Cu$_{4}$Al$_{4}$(TeO$_{4}$)(SO$_{4}$)$_{7}$ in No. 8, gap: own, wavelength: 589, thickness: 500 by r²SCAN with independent particles and r²SCANh's gap, at long wavelengths -> static refractive index in the independent-particle approximation 1.68, static birefringence Δn (IPA) 0.031
LiTlTi$_{4}$(PO$_{4}$)$_{6}$ in No. 148, gap: HSE06, wavelength: 589, thickness: 500 by r²SCAN with independent particles and HSE06's gap, at long wavelengths -> static refractive index in the independent-particle approximation 1.88, static birefringence Δn (IPA) 0.037